Computed values

Calculations on the gas-phase protolysis Co(CH2CHCH2)(CO)3 + HI → CoI(CO)3 + CH3CHCH2 with ωB97X-D3(BJ) yield a length of the newly formed Co–I bond in the first product of 2.45 Å, a first-product Mayer bond order for the newly created Co–I bond of 1.01, a partial atomic charge (Hirshfeld) on Co in product 1 of 0.02 e, a distance between the newly bonded H and C atoms in the second product of 1.10 Å and a Mayer bond index for the H-C bond formed in the second product of 0.96.